Simulation summary

crystal & case & theory & remark & intensity-weighted harmonic frequency ΣI_iω_i/ΣI_i [cm-1] \\
\hline
α-cristobalite SiO$_{2}$(101) surface with 4.9 single silanol groups per nm² & band of the bend of OH bonded to Si (mixed with the motion of the slab's own bonds; Si-O stretch of OH bonded to Si; the lower in wavenumber of 2 such; 2 modes per cell) at the reacting site before the step O-HfCl3* + N2H4 → O-HfCl2(NHNH2)* + HCl (earlier: HfCl4 binds at O-H and loses Cl as HCl), 1.6 nm² supercell & r2SCAN+rVV10 & such values missed their lab check in r2SCAN+rVV10; less sure, as it couples to atoms that were held & 863 \\